Calculated properties

[RPBE//rev-vdW-DF2] Al(CH3)ClI* → Al(CH3)Cl* + I* on θ-CuAl2(101) (Al/Cu-terminated) (remark: this method puts whole depositions too far uphill): reaction energy (each species adsorbed separately) = -0.12 eV
[HISS] hexagonal La2O3 in P-3m1, F on O's site, on the O site with 6 La neighbours at a mean 2.73 Å, net spin 1 μB at charge 0 and 0 μB at charge -1, in a metastable form at charge -1 (remark: the host itself traps this carrier about as well; this method missed its lab check): transition level above valence band (0/-1) = 5.73 eV, transition level below conduction band (0/-1) = 0.17 eV
[r2SCAN+rVV10] amorphous InGaZnO4 with no adsorbates, band of the antisymmetric C-H stretch of CH3 bonded to Al (4 modes per cell) at the reacting site before the step AlMe2* → AlMe* + Me* (earlier: AlMe3 monomer dissociates at its bond to Me), cell area 1.2 nm² (remark: one small patch, and a learned potential made the glass): mean length of the stretching bonds = 1.098 Å, Cartesian force constant between the bond's two atoms (along the bond) = 29.3 eV/Å²
[LAK on r2SCAN geometries] amorphous indium gallium zinc oxide with an atomic ratio of In:Ga:Zn = 2:1:3, O atom (bonded to 2 In and 1 Ga; to 3 In and 1 Ga without the defect; 2.25 Å from the defect) at an O vacancy (charge +2; the missing O was bonded to 3 In and 1 Zn; nearest metals Zn at 2.1 Å, In at 2.2 Å, In at 2.4 Å, In at 2.6 Å and In at 3.5 Å) (remark: such values missed their lab check; a learned potential made the glass; includes a lasting rearrangement of the glass): quadrupole coupling C_Q of ¹⁷O = 5.57 MHz
[HSE06 ΔSCF on r2SCAN+rVV10 geometries] AlN(0001) with a 3:4 ratio of adsorbed F to top-layer Al, surface Al atom (bonded to 3 N, and to C of the adsorbate; 1.7 Å below the adsorbate-free surface's top heavy atom) beside intact adsorbed InMe3, 1.00 nm⁻² coverage (remark: its lab check passed, but had no case like this; the slab has an unscreened polarization field; partly dissociated, with a bond stretched by over 18%; the slab's own field lowers the top's lines by roughly 0.55 eV against the substrate's; at best metastable, as a reacted form is lower; a bond of the surface opens): core-level Al 2p3/2 binding-energy shift (relative to the substrate's own line) = -0.71 eV
[LAK on r2SCAN geometries] amorphous indium gallium zinc oxide with an atomic ratio of In:Ga:Zn = 2:3:1, Zn atom (bonded to 5 O; 3.63 Å from the defect) at interstitial H (charge +1; as a hydroxyl; nearest metals Ga at 2.6 Å, Zn at 2.6 Å, In at 2.7 Å, In at 2.7 Å and In at 2.7 Å) (remark: such values missed their lab check; a learned potential made the glass; the structure isn't a minimum in HSE06; includes a lasting rearrangement of the glass): quadrupole coupling C_Q of ⁶⁷Zn = -37.8 MHz
[binary-encounter-Bethe (BEB) theory on G0W0 levels//ωB97X-D3(BJ)] gaseous BMe2(OCH2CF3), name: dimethyl(2,2,2-trifluoroethoxy)borane (remark: not checked against measurements): total electron-impact ionization cross section at 12 eV = 0.0651 Å², total electron-impact ionization cross section at 15 eV = 0.850 Å², total electron-impact ionization cross section at 20 eV = 3.83 Å², total electron-impact ionization cross section at 30 eV = 9.25 Å², total electron-impact ionization cross section at 50 eV = 14.5 Å², total electron-impact ionization cross section at 70 eV = 16.3 Å²
[DFT-LDA] HfO2 (polar orthorhombic Pca2₁) doped with Ba on 6.25% of the cation sublattice and charge-balanced by vacancies on 3.12% of O sites, (111) film, +2% biaxial strain, Hf30Ba2O62 SQS cell, single domain, axis 1 = long axis, axis 3 ∥ P (fluorite reference) (remark: not checked against measurements): elastic constant C11 = 319 GPa, elastic constant C22 = 353 GPa, elastic constant C33 = 364 GPa, elastic constant C23 = 111 GPa, elastic constant C13 = 102 GPa, elastic constant C12 = 116 GPa
[ωB97X-D3(BJ)] gas-phase insertion Ru(CH3)Cp(CO)2 + SiF2 → Ru(SiF2CH3)Cp(CO)2: transition-state entropy at 298 K and 1 bar (relative to the separated reactants, singlet path, step 1 of 2) = -168.0 J/(mol K), zero-point contribution to the transition-state enthalpy (relative to the separated reactants, singlet path, step 1 of 2) = 1.9 kJ/mol
[r2SCAN+rVV10] an α-In2Se3-type monolayer of In2SSe2 (Se-In-S-In-Se from the bottom), relaxed from a polar start, fourfold metal below and sixfold above (remark: not checked against measurements): thickness between its outer atomic planes = 6.56 Å, height of the middle anion above the metals' mean = 0.399 Å, out-of-plane 2D polarization (positive upward) = -13.33 pC/m, electrostatic potential step (vacuum above minus below) = -1.506 V
[HSE06 on r2SCAN geometries] a-In-Zn-O (cation ratio In:Zn = 2:1), 96 O atoms, defect-free quenched configuration #5 (remark: such values missed their lab check; a learned potential made the glass): mean size of the quadrupole coupling C_Q of ¹⁷O (over all) = 2.90 MHz, mean size of the quadrupole coupling C_Q of ¹⁷O (over the 19 bonded to 3 metals) = 4.71 MHz, mean size of the quadrupole coupling C_Q of ¹⁷O (over the 74 bonded to 4 metals) = 2.45 MHz, mean size of the quadrupole coupling C_Q of ¹⁷O (over the 3 bonded to 5 metals) = 2.63 MHz
[rev-vdW-DF2] dissociation of adsorbed SiH3CH3 into adsorbed SiH2CH3 and adsorbed H on Ni-terminated δ-Ni2Si(100), axes ordered b < a < c, at a CO precoverage of 5.7 nm⁻², surface cell area 1.05 nm² (remark: not checked against measurements; the layer rearranges into a higher form than its reference, and a lower one may exist): reaction energy (each species adsorbed separately) = 0.04 eV